{"formula": "clean Si(001)-(2×1) surface", "case": "gain peak (mostly the Ge-H stretch of GeH bonded to three Si) in the infrared difference spectrum (after less before, reacting groups only, field normal to the surface, 20 cm-1 line width) of the step SiH2Cl2(g) → SiHCl2* + H* (at neighbouring atoms of two dimers in one row (bare Ge and bare Ge)), 2.4 nm² cell", "xc": "r2SCAN+rVV10", "remark": "not checked against measurements; this method's intensities are noisy on Si and Ge, and weak ones by twofold or more; the product may have lower forms", "IR intensity gain per cell, expressed as a single line of equal peak height [km/mol]": 17}
{"formula": "(101) surface of α-cristobalite SiO2 with 4.9 Q³ silanols/nm²", "case": "gain peak (mostly the O-H stretch of OH bonded to Si; the higher in wavenumber of 2 such) in the infrared difference spectrum (after less before, reacting groups only, field normal to the surface, 20 cm-1 line width) of the step O-Hf(C5H5)(NMe2)2* → O-HfH(C5H5)(NMe2)* + MeN=CH2 (earlier: HfCp(NMe2)3 binds at O-H and loses NMe2 as HNMe2), 1.6 nm² cell", "xc": "r2SCAN+rVV10", "remark": "not checked against measurements; the product may have lower forms", "IR intensity gain per cell, expressed as a single line of equal peak height [km/mol]": 220}